Cr(CO)6 on clean Ru(0001) (coverage 0.99 per nm², intact) was studied in r2SCAN+rVV10 (remark: at best metastable, as a reacted form is lower in r2SCAN+rVV10), where its shortest interfacial Cr-Ru bond, adsorbate Cr to substrate Ru equals 2.77 Å, its shortest interfacial C-Ru bond, adsorbate C to substrate Ru equals 2.14 Å, its shortest interfacial O-Ru bond, adsorbate O to substrate Ru equals 2.10 Å, its largest C-O bond length change upon adsorption equals 0.110 Å and its largest Cr-C bond length change upon adsorption equals 0.089 Å.